Within r²SCAN, ordered Mg0.4Hg0.6Te (space group I-4m2) is found to have a V/N of 34.8 Å3/atom.